Simulation summary

Crystal & System & Theory & Remark & Ga 2p3/2 core ionization energy (relative to the vacuum level of the surface with no adsorbate, calibrated using one experimental peak) [eV] \\
\hline
bare GaN(10-10) & surface Ga atom (bonded to 3 N, and to F of the adsorbate; 0.2 Å below the adsorbate-free surface's top heavy atom) beside reacted hexafluoroacetylacetone (enol) (split into C5HF6O2 (on Ga and N) and H (on N)), coverage 1.01 per nm² & r2SCAN ΔSCF on r2SCAN+rVV10 geometries & its lab check passed, but had no case like this; its calibration, in a metal, may not carry over; other products may be lower & 1122.96 \\